compound	space group	method	remark	ΔE_mix vs. Fm-3m Pb and Fm-3m Al [meV atom⁻¹]
AlPb	P4/mmm	PBEsol	doubtful: the cell and its end members may not have kept one structure	265.9